ErBi2O4Br (P4/mmm, no. 123); r2SCAN; bulk modulus: 77 GPa
Li2Cu2PaTe4 (C2/m, no. 12); r²SCAN+rVV10; volume per atom: 25 Å³/atom